Calculated properties

Compound & Theory & Remark & Adsorbate binding energy (negative = attractive) [eV] & Formation energy with CH4(g) and H2(g) as reference states [eV] \\
\hline
adsorbed CH3CH2CH2CH3 on Co/Si-terminated CoSi2(110) & rev-vdW-DF2 & this method missed its lab check & -0.45 & 1.51 \\